WMoSe4, nanosheet | DFT-PBE | computed lowest direct bandgap: 1.560 eV
orthorhombic BiPb2TaO6 in Pmm2 | DFT-r2SCAN | average electron effective mass: 0.57 m₀
tetragonal Ba2TiSnO6 in P4/mmm | DFT-PBE | formation energy from the elements: -2.56 eV/atom
zinc blende gallium monoarsenide, -1% uniaxial strain parallel to [111] | HSE06@PBE | computed lowest direct bandgap: 1.248 eV; vs experiment: unstrained GaAs (F-43m): band gap 1.42 eV (300 K, bulk)